Calculated properties

GGA-PBEsol predicts that a Fe substitutional on Pt in In<sub>6</sub>Pt [P4/mmm, No. 123] (on 1 of 4 sublattice sites) has a density of states within about 0.4 eV of the Fermi level of 0.513 states/eV per atom, a spin polarisation near the Fermi level of -7.05 %, a net spin moment of the cell of 1.981 μB and a largest spin moment on one atom of 2.017 μB.
r2SCAN-L gives a neutral Ba vacancy in BaPt2P2 [I4/mmm] (25-atom cell) a density of states within about 0.4 eV of the Fermi level of 0.337 states/eV per atom.